Simulation summary

Crystal & Space group & System & Theory & Result \\
\hline
tetragonal Co-Ni-Cu compound CoNi$_6$Cu & #123 & Pd$_{\mathrm{Ni}}$ (next to 4 Co and 8 Ni), substituted fraction x = 1/24 & DFT (PBEsol) & electronic DOS in a window of about ±0.4 eV centered on the Fermi energy 1.267 states/eV per atom; spin polarization near the Fermi level -62.25 %; total magnetization of the cell 20.84 Bohr magnetons; maximum atom-resolved spin moment 1.790 Bohr magnetons \\
orthorhombic barium erbium nickel oxide BaEr$_2$NiO$_5$ & #71 & (100) facet, 3.7 Å thick film & DFT (r2SCAN) & theoretical energy gap 2.08 eV \\